First-principles data

PBEsol predicts that the (100) surface of InGa4As5 [I-4m2] (6.1 Å film) has an E_vac − E_VBM of 4.87 eV.
PBEsol gives tetragonal Sc₃MnRu₂ [P4/mmm] a magnetic moment per atom of 0.51 μ_B/atom.
PBEsol gives trigonal InGa₃Al₂N₆ [P31m] a bulk modulus K of 183 GPa.
PBEsol gives CaAg2GeF8 [Cmmm] (remark: without LO-TO splitting) a maximum zone-center phonon frequency (no LO-TO splitting) of 566 cm⁻¹.
HSE12s predicts that the β-CsBiS₂ (001) surface (7.2 Å thick layer) has an E_vac − E_VBM of 4.85 eV.
HSE06 predicts that triclinic Pd₂Si₅GeP₄ [P1] has an atomic volume of 17.2 Å3/atom.
SOGGA predicts that neutral antisite palladium on the silicon sublattice (Pd_Si) (site 1 of 3) in tetragonal Sr₂Pt₃PdSi₄ [P4̄m2] (calculated in a cell of 30 atoms) has a DOS within ~0.4 eV of E_F of 0.517 states/eV per atom.
r²SCAN gives the (100) surface of BaCoSi [P4/nmm] (7.8 Å film) a magnetic moment per atom of 0.12 μ_B/atom.
HSEsol predicts that trigonal W₂Mo₄C₅Si [P3m1] has a DOS within ~0.4 eV of E_F of 0.243 states/eV per atom.
WC gives a substitutional zinc impurity at the aluminum site (Zn_Al) (site 1 of 3) in monoclinic GaAl₃N₂As₂ [Pm] (1/12 substitution) (remark: doubtful: it includes the strain energy of another functional's geometry) a substitution energy of 1.04 eV.
optPBE-vdW gives a substitutional selenium impurity at the oxygen site (Se_O) in rhombohedral Ca₄NiO₆ [R3̄c] (1/24 substitution) a total spin magnetic moment of the cell of 2 μ_B and a max. atomic spin moment m_s of 0.654 μ_B.
PBEsol predicts that Sr4Cu4Bi3Sb [Imm2] has a speed of sound (longitudinal, polycrystalline) of 3.576 km/s, a transverse wave speed c_T in a polycrystalline solid of 2.114 km/s and a θ_D^el of 234.4 K.